Calculated properties

the reaction Ru(PF2)2* → Ru(PF2)* + PF2* on Ru(0001) | RPBE//rev-vdW-DF2 (remark: this method puts whole depositions too far uphill) | reaction energy (each species adsorbed separately): 0.16 eV
bare W(110), reaction Hf(NO3)4 → HfN4O12* (with its ring open) at a full inhibitor layer of aniline (bound by aniline → C6H6N* + ½ H2; 2.0 per nm²), 1.48 nm² cell | optB88-vdW//r²SCAN+rVV10 (remark: not checked against measurements; other bonds change too) | reaction energy (from the separated reactants to the adsorbed products): -9.92 eV
the reaction Cu(CH3N(CH3)CH2C(CH3)O)(dmap)* → Cu(dmap)* + CH3N(CH3)CH2C(CH3)O* on Al-terminated θ-CuAl2(001), dmap: 1-dimethylamino-2-propoxide | RPBE//rev-vdW-DF2 (remark: this method puts whole depositions too far uphill; a bond is so stretched that an adsorbate may be little more than its pieces) | reaction energy (each species adsorbed separately): -1.01 eV
Al–Cl bond cleavage in Al(acac)Cl* giving Al(acac)* + Cl* on NiAl(110) with Al/Ni termination, acac: acetylacetonate | RPBE//rev-vdW-DF2 (remark: this method puts whole depositions too far uphill) | reaction energy (each species adsorbed separately): 0.58 eV
CH2OH* fragmentation step giving CH2* + OH* on a HfN(100) slab with an Hf/N mixed termination | r²SCAN+rVV10//rev-vdW-DF2 (remark: not checked against measurements; the program warned about an electronic state) | reaction energy (each species adsorbed separately): -1.42 eV
disordered RuO2 layer on Ru(0001), with 3.8 OH per nm² (a model of ruthenium's native oxide), reaction MoCl5 → MoCl4* + Cl* at a full inhibitor layer of acetic acid (bound by AcOH + OH* → C2H3O2* + H2O; 3.8 per nm²), 1.57 nm² cell | r²SCAN+rVV10 (remark: not checked against measurements; its electronic state is in doubt; one patch of a glass that a learned potential made; other bonds change too) | reaction energy (from the separated reactants to the adsorbed products): -2.12 eV
reaction HMe-amd* → Me-amd* + H* on Ni-terminated δ-Ni2Si(100) (axes b < a < c), HMe-amd: N,N'-dimethylacetamidine, Me-amd: N,N'-dimethylacetamidinate | optB88-vdW//rev-vdW-DF2 (remark: not checked against measurements) | reaction energy (each species adsorbed separately): 0.10 eV
a-Ta2O5 (4.7 OH/nm²) after the reaction O-H* + Ru(tmm)(CO)3 → O-Ru(CO)3(tmm·H)*, reaction Ru(CO)3(tmm·H)* + H2 → Ru(CO)2(tmm·H)(H2)* + CO, surface cell area 1.27 nm² | HSE06-D3(BJ)//r²SCAN+rVV10 (remark: not checked against measurements; one patch of a glass that a learned potential made; the slab has a lower form) | reaction energy (from the separated reactants to the adsorbed products): 0.61 eV | reaction energy (from the separated reactants to the separated products): 0.93 eV | desorption energy of the gaseous product: 0.32 eV
amorphous SiO2 with 4.1 OH per nm², reaction [C2H3O2]* + Hf(OiPr)4 → OiPr* + [C2H3O2]Hf(OiPr)3 (Hf(OiPr)4 = tetraisopropoxohafnium) at a full inhibitor layer of acetic acid (bound by AcOH + OH* → C2H3O2* + H2O; 3.4 per nm²), 1.45 nm² cell | HSE06-D3(BJ)//r²SCAN+rVV10 (remark: not checked against measurements; one patch of a glass that a learned potential made; the slab has a lower form) | reaction energy (from the separated reactants to the adsorbed products): -1.49 eV | reaction energy (from the separated reactants to the separated products): -0.22 eV
amorphous MoO3 with 4.1 OH per nm² (a model of molybdenum's native oxide), reaction AcOH → OAc* + H* (by O-H scission; AcOH = acetic acid), 1.46 nm² cell | rev-vdW-DF2//r²SCAN+rVV10 (remark: not checked against measurements; one patch of a glass that a learned potential made) | reaction energy (from the separated reactants to the adsorbed products): -0.46 eV
the reaction SiHCl3* → SiCl3* + H* on Si-terminated NbSi2(10-12) | RPBE//rev-vdW-DF2 (remark: not checked against measurements) | reaction energy (each species adsorbed separately): -0.47 eV
reaction Co(Me-amd)* → Co(CH3NC(CH3)NCH2)* + H* on Al/Co-terminated CoAl(110), Me-amd: N,N'-dimethylacetamidinate | optB88-vdW//rev-vdW-DF2 (remark: this method puts whole depositions too far uphill; the program warned about an electronic state) | reaction energy (each species adsorbed separately): -0.58 eV
a-Al2O3 with a surface OH coverage of 7.2 per nm², reaction O-H* + MoOCl4 → O-MoOCl3* + HCl at a full inhibitor layer of ethanol (bound by EtOH + OH* → C2H5O* + H2O; 5.4 per nm²), surface cell area 1.11 nm² | optB88-vdW//r²SCAN+rVV10 (remark: not checked against measurements; one patch of a glass that a learned potential made; the separated products may be too high; the slab has a lower form) | reaction energy (from the separated reactants to the separated products): -0.51 eV
conversion of adsorbed MoO(OH)I2 and adsorbed hydrogen into adsorbed MoOI2 and adsorbed H2O on Mo(110) | rev-vdW-DF2 (remark: this method puts whole depositions too far uphill) | reaction energy (each species adsorbed separately): 1.21 eV
hydrogenated amorphous silicon carbide (SiC:H) with 42% H (modelled as Si40C44H60), reaction Si-Si + H2 → Si-H + H-Si of one molecule with one Si-Si bond, at one 2.41 Å bond picked as typical, with the attacked Si bonded to 3 C and 1 Si, and the leaving Si to 3 C and 1 Si at angles of 100°, 104° and 118° to the bond | r²SCAN on r²SCAN+rVV10 geometries (remark: the same calculation in r2SCAN+rVV10 missed its lab check on reaction energies; the glass is a bond-switching model) | reaction energy (from the free gas and the empty glass, negative if favourable): 0.33 eV
amorphous AlOF model, ligand transfer F* + Sn(acac)2 → acac* + SnF(acac), which hands acac to a top Al atom (originally bonded to 4 F and 2 O), 1.39 nm² supercell | ωB97M-V//r²SCAN+rVV10 (remark: not checked against measurements; one site of one small amorphous model; the product has a lower form; the starting site has a lower form) | reaction energy (from the separated reactants to the separated products): 1.09 eV | desorption energy of the gaseous product: 0.99 eV
IrCl(CO)3* + Al* → Ir(CO)3* + AlCl* on the Al/Ir-terminated IrAl(110) surface | r²SCAN+rVV10//rev-vdW-DF2 (remark: this method puts whole depositions too far uphill) | reaction energy (each species adsorbed separately): -1.69 eV
splitting of branched (star) C4* into C* and CCC* on NiSi2(111) terminated by Si atoms, star-C4: three bare carbon atoms around a fourth | RPBE//rev-vdW-DF2 (remark: not checked against measurements; the surface itself rearranges) | reaction energy (each species adsorbed separately): -0.98 eV
surface reaction CH3Cl_ads → CH3_ads + Cl_ads on NiSi(111), Ni/Si termination | r²SCAN+rVV10//rev-vdW-DF2 (remark: not checked against measurements) | reaction energy (each species adsorbed separately): -2.77 eV
a-HfO2 with a surface OH coverage of 6.7 per nm², reaction [C4H9S]* + Hf(MeCp)2Me2 → Me* + [C4H9S]Hf(MeCp)2Me (Hf(MeCp)2Me2 = dimethylbis(methylcyclopentadienyl)hafnium) at a full inhibitor layer of butanethiol (bound by BuSH + OH* → C4H9S* + H2O; 3.3 per nm²), surface cell area 1.19 nm² | HSE06-D3(BJ)//r²SCAN+rVV10 (remark: not checked against measurements; one patch of a glass that a learned potential made; the separated products may be too high) | reaction energy (from the separated reactants to the separated products): 0.45 eV
H loss from SiH2Br* to give SiHBr* and H* on Si-terminated C49-TiSi2(021) (a axis shortest, b axis longest) | rev-vdW-DF2 (remark: not checked against measurements) | reaction energy (each species adsorbed separately): -0.17 eV
pristine Co(0001) surface, reaction MoCl5 → MoCl4* + Cl* (dissociative adsorption), 0.84 nm² supercell | rev-vdW-DF2//r²SCAN+rVV10 (remark: not checked against measurements; its electronic state is in doubt) | reaction energy (from the separated reactants to the product): -4.32 eV
reaction Cu(cod)* + O* → Cu(cyclo[CH2CH2CHCHCH2CHCHCH])* + OH* on Cu(111), cod: 1,5-cyclooctadiene | r²SCAN+rVV10//rev-vdW-DF2 (remark: this method puts whole depositions too far uphill) | reaction energy (each species adsorbed separately): 0.27 eV
TiN(111) covered by a complete O layer continuing the N sublattice, with H on one third of the O atoms, reaction O-H* + AlMe2(OiPr) → O-AlMe(OiPr)* + CH4 (AlMe2(OiPr) = isopropoxodimethylaluminium), surface cell area 0.93 nm² | r²SCAN+rVV10 (remark: not checked against measurements) | reaction energy (from the separated reactants to the separated products): -3.02 eV
reaction Rh(EtCp)* → Rh* + (EtCp)* on Rh(111) | r²SCAN+rVV10//rev-vdW-DF2 (remark: this method puts whole depositions too far uphill; the slab's lower magnetic state isn't used) | reaction energy (each species adsorbed separately): 0.10 eV
amorphous Si3N4 film surface with NH2 and NH site densities of 4.3 and 4.3 nm⁻², respectively, reaction N-H* + MoCl5 → N-MoCl4* + HCl at a full inhibitor layer of acetic acid (bound by AcOH + NH2* → C2H3O2* + NH3; 4.3 per nm²), surface cell area 1.16 nm² | optB88-vdW//r²SCAN+rVV10 (remark: not checked against measurements; its edge-sharing tetrahedra may be unusually reactive; one patch of a glass that a learned potential made; the slab has a lower form) | reaction energy (from the separated reactants to the separated products): -0.30 eV
amorphous TiO2 with 4.1 OH per nm², reaction [C6H6N]* + TiCl4 → Cl* + [C6H6N]TiCl3 at a full inhibitor layer of aniline (bound by aniline + OH* → C6H6N* + H2O; 2.7 per nm²), 1.46 nm² cell | HSE06-D3(BJ)//r²SCAN+rVV10 (remark: not checked against measurements; one patch of a glass that a learned potential made) | reaction energy (from the separated reactants to the separated products): 0.20 eV
clean (110) face of GaP, reaction As (adatom) + P (top layer) → As (top layer) + P (adatom) (an adatom's exchange into the top layer), 1.25 nm² supercell | RPBE//r²SCAN+rVV10 (remark: not checked against measurements) | reaction energy: 0.46 eV
loss of one H atom from adsorbed CH2OH to the Pt(111) surface, leaving CHOH* and H* | RPBE//rev-vdW-DF2 (remark: not checked against measurements) | reaction energy (each species adsorbed separately): -0.10 eV
GaN (10-10) (clean, 1 Sc in nearest like top-layer site not bonded to reaction site), reaction NH3(g) → NH2* + H* (dissociative adsorption; NH2 goes to the Ga atom and H to the N atom) at two bonded surface atoms (bare Ga and bare N), 1.32 nm² supercell | r²SCAN+rVV10 (remark: not checked against measurements) | reaction energy (from the separated reactants to the product): -2.84 eV
CH3CH* fragmentation step giving CH3* + CH* on a RhAl(110) slab with an Al/Rh mixed termination | RPBE//rev-vdW-DF2 (remark: not checked against measurements) | reaction energy (each species adsorbed separately): 0.64 eV
a-Si:H with 10 at.% H (H12Si108 model), reaction Si-Si + H2 → Si-H + H-Si of one molecule with one Si-Si bond, representative site, bond length 2.36 Å, first shell of attacked Si: 4 Si, first shell of leaving Si: 4 Si at 88°, 102°, 111° to the bond | r²SCAN on r²SCAN+rVV10 geometries (remark: the same calculation in r2SCAN+rVV10 missed its lab check on reaction energies; a learned potential made the glass; other bonds change too; some cells of the glass have a lower form) | reaction energy (from the free gas and the empty glass, negative if favourable): 1.06 eV